r²SCAN predicts that PdAu3Zn4 [Pmma] has a reflectance trough wavelength of 490 nm and a reflectivity at the dip wavelength of 47 %.
r2SCAN+rVV10 predicts that MoSe$_3$TeW [P3m1, trigonal] has an electron eff. mass (ab plane) of 0.51 m_0.
r²SCAN predicts that HfV$_2$ [I4$_1$22, tetragonal] has a maximum sphere-projected spin moment of 1.07 μB and an energy of the most stable non-altermagnetic spin configuration with respect to the most stable altermagnetic one of -1.3 meV per magnetic atom.
r²SCAN predicts that Au$_2$Mg$_3$PtSc$_3$ [P$\bar{6}$2m, hexagonal] has a nearest-neighbour bond length d(Mg–Pt) of 2.69 angstrom, a nearest-neighbour bond length d(Mg–Au) of 2.72 angstrom and a nearest-neighbour bond length d(Sc–Pt) of 2.85 angstrom.
r2SCAN+rVV10 gives the 121Sb Mössbauer spectrum of LaSbS [P4/nmm] an isomeric shift of Sb referred to InSb of -0.94 mm/s, an antimony nuclear quadrupole coupling e²Qq of 18.38 mm/s, an EFG V$_{zz}$ (Sb) of -41.9 ×10²¹ V/m² and a η of the EFG at Sb of 0.00.
r²SCAN gives Ni$_3$Sc$_2$Si$_5$ [Ibam, orthorhombic] an incompressibility of 153 GPa.
r2SCAN+U predicts that Cu$_4$LaO$_8$Sr$_3$ [Pmc2$_1$, orthorhombic] has a nearest-neighbour bond length d(Cu–O) of 1.80 angstrom, a nearest-neighbour bond length d(La–O) of 2.47 angstrom and a nearest-neighbour bond length d(Sr–O) of 2.58 angstrom.
r2SCAN shifted to the HSE06 gap gives KCaBe2(BO3)2F [P-31c] an absorption threshold for vertical transitions at α = 1 μm⁻¹ of 7.50 eV, a calculated blueshift of the absorption onset from the bandgap of 0.36 eV, an absorption threshold for vertical transitions at α = 10 μm⁻¹ of 8.39 eV, a linear absorption coefficient (direct transitions, 589 nm) of 0.00 per μm and a maximum theoretical PV efficiency for a 0.5-micrometer-thick absorber (direct absorption only) of 0.0 %.
r²SCAN predicts that Am5Ru2O12 [C2/m] has a per-atom electron population of the occupied Am(6d) states of 1.2, an occupied Am 6d band center relative to the Fermi level of -4.58 eV, a per-atom electron population of the occupied Am(5f) states of 6.1, an occupied Am 5f band center relative to the Fermi level of -1.02 eV, a per-atom electron population of the occupied Ru(4d) states of 6.0 and an occupied Ru 4d band center relative to the Fermi level of -3.88 eV.
r2SCAN+U gives Au$_2$GaNiO$_4$ [P$\bar{3}$m1, trigonal] an incompressibility of 176 GPa.
r²SCAN predicts that AgMgPd$_4$ [Cmmm, orthorhombic] has a C$_{abs}$/V of a small sphere in water (400–700 nm) of 22 μm²/μm³ and a C$_{abs}$/V of a small sphere in water (700–1350 nm) of 5.0 μm²/μm³.
r²SCAN predicts that La3CuSiS7 [P63] has a magnitude of the Cu quadrupole coupling constant of 42.1 MHz, a frequency of the uppermost Cu NQR line of 21.0 MHz, an EFG V$_{zz}$ (Si) of -0.88 ×10²¹ V/m² and a η of the EFG at Si of 0.00.
r2SCAN+rVV10 gives C$_{20}$H$_{40}$N$_4$P$_2$ [P$\bar{1}$, triclinic] a pressure coefficient of the band gap dE_g/dP of -31.1 meV/GPa, a calculated dE_g/d ln V of 0.34 eV, a calculated logarithmic volume derivative of the minimum direct bandgap of 0.22 eV and a bulk modulus of 10.8 GPa.
r²SCAN gives As$_3$CSc$_8$Te$_4$ [R$\bar{3}$m, rhombohedral] a reflectivity (450 nm) of 36 %, a reflectivity (550 nm) of 32 %, a reflectivity (633 nm) of 34 % and a reflectivity (650 nm) of 35 %.
r²SCAN predicts that Mg3Ga4Ge2 [P-62m] has a per-atom electron population of the occupied Ga(4s) states of 1.2, an occupied Ga 4s band center relative to the Fermi level of -6.45 eV, a per-atom electron population of the occupied Ga(4p) states of 2.3, an occupied Ga 4p band center relative to the Fermi level of -4.34 eV, a per-atom electron population of the occupied Ge(4s) states of 1.5 and an occupied Ge 4s band center relative to the Fermi level of -8.82 eV.
r²SCAN predicts that CaScSn [P4/nmm, tetragonal] has an imaginary part of the interband dielectric function at 3 eV of 10 and an imaginary part of the interband dielectric function at 5 eV of 6.4.
r2SCAN+U+rVV10 predicts that TlCu2SnCl8 [P-1] has a net magnetization of 0.00 μB/atom.
r2SCAN+rVV10 predicts that C$_4$H$_4$N$_2$O$_{10}$V$_4$Zn [Cmcm, orthorhombic] has a per-atom electron population of the occupied Zn(3d) states of 9.9, a mean energy of the filled zinc 3d states measured from the valence band edge of -6.21 eV, a per-atom electron population of the occupied V(3d) states of 3.0, a mean energy of the filled vanadium 3d states measured from the valence band edge of -4.82 eV, a per-atom electron population of the occupied C(2p) states of 2.4 and a mean energy of the filled carbon 2p states measured from the valence band edge of -6.87 eV.
r²SCAN predicts that Al$_3$Au$_2$Sr$_2$ [C2/m, monoclinic] has a volume of 23.4 Å3/atom.
r2SCAN+U predicts that FeGaO$_5$Sr$_2$ [Cmc2$_1$, orthorhombic] has an E$_{form}$ of -2.48 eV/atom.
r²SCAN gives GaLaSn$_2$ [P4/mmm, tetragonal] a C$_{abs}$/V of a small sphere in water (400–700 nm) of 13 μm²/μm³ and a C$_{abs}$/V of a small sphere in water (700–1350 nm) of 2.7 μm²/μm³.
r²SCAN gives Mo$_4$V$_8$W [Cm, monoclinic] an orbital-resolved DOS at E$_F$ for V 3d (eV⁻¹ per V atom) of 1.03, an orbital-resolved DOS at E$_F$ for W 5d (eV⁻¹ per W atom) of 0.41 and an orbital-resolved DOS at E$_F$ for Mo 4d (eV⁻¹ per Mo atom) of 0.43.
r²SCAN gives Fe$_2$In$_5$Ti$_4$ [P2/m, monoclinic] a shear modulus of 58.7 GPa, a Young modulus of 145 GPa, a Poisson's ratio ν of 0.24, a density of 7.25 g/cm^3, a bulk modulus of 92.7 GPa and a universal anisotropy factor A$_U$ of 0.15.
r²SCAN predicts that P$_2$TaTi [P$\bar{3}$m1, trigonal] has a nearest-neighbour bond length d(Ti–P) of 2.50 angstrom and a nearest-neighbour bond length d(Ta–P) of 2.53 angstrom.
r²SCAN predicts that TiCo3Ga2 [P-3m1] has a per-atom electron population of the occupied Ti(3d) states of 2.9, an occupied Ti 3d band center relative to the Fermi level of -2.56 eV, a per-atom electron population of the occupied Co(3d) states of 7.9, an occupied Co 3d band center relative to the Fermi level of -2.19 eV, a per-atom electron population of the occupied Ga(4s) states of 1.1 and an occupied Ga 4s band center relative to the Fermi level of -7.73 eV.
r2SCAN+U gives Ca$_3$FeO$_{12}$ScSi$_3$ [Ia$\bar{3}$, cubic] a C11 of 278 GPa, a C12 of 85.0 GPa and a C44 of 77.0 GPa.
r²SCAN predicts that Bi$_8$La$_{10}$O$_{27}$ [P1, triclinic] has a shear modulus of 29.0 GPa, a Young modulus of 75.2 GPa, a Poisson's ratio ν of 0.30, a density of 7.10 g/cm^3, a bulk modulus of 59.4 GPa and a universal anisotropy factor A$_U$ of 0.64.
r2SCAN + spin-orbit coupling predicts that Cs2NaSbCl6 double perovskite [Fm-3m] has a valence-band spin splitting of 0.00 meV, a coefficient α of the SOC-induced valence-band spin splitting of 0.00 eV Å, a spin splitting Δ$_{CB}$ of 0.00 meV and a conduction-band spin-splitting coefficient α of 0.00 eV Å.
r²SCAN predicts that Ca$_6$Mg$_5$Sr [Cmmm, orthorhombic] has a CIELAB lightness of 84, a colour parameter a* of 1, a b* of 4 and a chroma (C*$_{ab}$) of 4.
r2SCAN+U gives AgCaF$_6$Ni [C2/c, monoclinic] a B/G ratio of 2.94, a longitudinal speed of sound of 4.73 km/s, a shear wave velocity of 2.29 km/s, an average sound speed v$_{avg}$ of 2.57 km/s, a T$_{Debye}$ of 321 K and a minimum lattice thermal conductivity κ$_{min}$ of 0.91 W/(m·K).
r²SCAN predicts that F$_5$HgRa [Immm, orthorhombic] has a total DOS at the Fermi energy calculated with SOC of 0.25 per eV per atom.
r²SCAN predicts that GaSr$_8$Zn$_2$ [C2/m, monoclinic] has a calculated band gap E$_g$ of 0.00 eV.